First-principles data

At the rev-vdW-DF2 level, the band of the O-H stretch of weakly hydrogen-bonded OH bonded to Si (the lower in wavenumber of 2 such; one mode per cell) at the reacting site before the step O-SiMe3* + HfCl4 → O-HfCl3* + SiMe3Cl (earlier: SiMe3(NMe2) binds at O-H and loses NMe2 as HNMe2) on (101) surface of α-cristobalite SiO₂ with 4.9 Q³ silanols/nm² (simulation cell of 1.6 nm²) (remark: such values missed their lab check in r2SCAN+rVV10) shows a harmonic wavenumber of 3542 cm-1.